Simulation summary

- gaseous Mn2(C9H20N3)2(hmds)2 (C9H20N3 has SMILES CCN(CC)C(=[N-])N(CC)CC), from the P-1 crystal, 2 f.u. per primitive cell: r2SCAN on an unrelaxed geometry taken from a crystal (remark: the crystal's bond lengths may be wrong, to judge by measurements) energy of the S = 5 state relative to the broken-symmetry S = 0 state 24 kJ/mol, energy of the S = 4 state relative to the broken-symmetry S = 0 state 159 kJ/mol, energy of the S = 3 state relative to the broken-symmetry S = 0 state 214 kJ/mol, energy of the broken-symmetry S = 1 state relative to the broken-symmetry S = 0 state 330.0 kJ/mol, energy of the S = 2 state relative to the broken-symmetry S = 0 state 349 kJ/mol, energy of the S = 0 state relative to the broken-symmetry S = 0 state 660 kJ/mol